With r2SCAN+rVV10, we obtain for the (001) surface of Sr3AlSb3 [Cmce] (ending in Sr over 2 Sr) a Δz of surface Sr (positive away from the slab center) of -0.01 Å. With r2SCAN+rVV10, we obtain for the (110) face of F6Ge2Sr [C2/m] (F termination above Sr, from the bulk band edges) an EA of 1.6 eV. With r²SCAN, we obtain for a F_O-La_Al pair in alpha-aluminium oxide a metastable (0/+) thermodynamic transition level above the valence band edge of 6.42 eV and a metastable acceptor ionization energy (−/0) of 5.91 eV. With r2SCAN with HSE06 band edges, we obtain for Ge vacancy in Ga2GeO5 [Cmcm] a (2−/−) thermodynamic transition level above the valence band edge of 2.78 eV, a (2−/−) thermodynamic transition level below the conduction band edge of 1.77 eV, a (4−/3−) thermodynamic transition level above the valence band edge of 3.60 eV and a (4−/3−) thermodynamic transition level below the conduction band edge of 0.95 eV. With r²SCAN, we obtain for the (001) face of BaN2Zr [P4/nmm] (Ba termination above N, from the bulk band edges) an IP of 2.2 eV. Calculations on a B_Si-P_Si pair in disilicon dinitride oxide [Cmc21] with r²SCAN yield a pairing energy (energy cost of separating the pair) for (B_Si-P_Si)^{+} formed from B_Si^{0} + P_Si^{+} of 0.31 eV, a pairing energy (energy cost of separating the pair) for (B_Si-P_Si)^{0} formed from B_Si^{-} + P_Si^{+} of 1.08 eV and a pairing energy (energy cost of separating the pair) for (B_Si-P_Si)^{2-} formed from B_Si^{-} + P_Si^{-} of -0.11 eV. With r²SCAN, we obtain for the (10-10) face of CaIrO6Sc [P-31c] (Sc (out of ScIrO2) termination above 2 O, IrO2 (out of ScIrO2) and 2 O) a Δz of surface Sc (positive away from the slab center) of -0.28 Å. With DD-RSH-CAM, we obtain for N_O in B4O11Sc2Sr2 [P-1] (Wyckoff site 1a, x = 0, y = 0, z = 0) an acceptor ionization energy (−/0) of 4.10 eV and a (−/0) thermodynamic transition level below the conduction band edge of 4.60 eV. With r²SCAN, we obtain for a Sn_C-V_C pair in diamond (carbon) a pairing energy (energy cost of separating the pair) for (Sn_C-V_C)^{2+} formed from Sn_C^{0} + V_C^{2+} of 9.55 eV, a pairing energy (energy cost of separating the pair) for (Sn_C-V_C)^{+} formed from Sn_C^{0} + V_C^{+} of 9.67 eV, a pairing energy (energy cost of separating the pair) for (Sn_C-V_C)^{0} formed from Sn_C^{0} + V_C^{0} of 9.62 eV, a pairing energy (energy cost of separating the pair) for (Sn_C-V_C)^{-} formed from Sn_C^{0} + V_C^{-} of 9.54 eV and a pairing energy (energy cost of separating the pair) for (Sn_C-V_C)^{2-} formed from Sn_C^{0} + V_C^{2-} of 11.04 eV. With r²SCAN, we obtain for the (120) face of InN4TaZn2 [Pmn21] (ZnN termination above In, N and ZnN) a surface formation energy of 1.2 J/m2. Calculations on the (110) surface of Ir3Si [I4/mcm] (ending in Ir over 2 Ir) with r²SCAN yield a WF of 5.2 eV. With r²SCAN, we obtain for the (010) face of Pt2S4Sr [P21/m] (a half layer of PtS2 termination above SrPtS2, PtS2 and SrPtS2, from the bulk band edges) an EA of 4.6 eV. With r²SCAN, we obtain for V_Nb^{0} in CuNbTe2 [P21/m] (under niobium-rich conditions) a formation energy of the unrelaxed defect of 2.04 eV and a ΔM_tot of 0.0 μ_B. With HSE, we obtain for Mg_La in La6MoO12 [R-3] a (+/2+) thermodynamic transition level above the valence band edge of 0.74 eV, a (+/2+) thermodynamic transition level below the conduction band edge of 2.99 eV, a (−/+) thermodynamic transition level above the valence band edge of 1.38 eV and a (−/+) thermodynamic transition level below the conduction band edge of 2.34 eV. With HSE, we obtain for the (20-25) surface of Sr2Pt3O8 [R-3m] (ending in Sr over 4 O, from the bulk band edges) an IP of 5.0 eV. With DD-RSH-CAM, we obtain for La_Hg in Ag2HgSSnTe3 [Cm] a (0/+) thermodynamic transition level above the valence band edge of 0.64 eV and a donor ionization energy (0/+) of 0.00 eV.